First-principles data

Zr3Ir6FeCo2 (C2/m) by PBEsol (remark: not the ground state) -> mean distance from Co to its 12 nearest neighbours 2.733 Å, mean distance from Fe to its 12 nearest neighbours 2.740 Å
Co3 Ni8 Pd1 (No. 12) by r2SCAN -> mean distance from Co to its 12 nearest neighbours 2.501 Å, mean distance from Pd to its 12 nearest neighbours 2.519 Å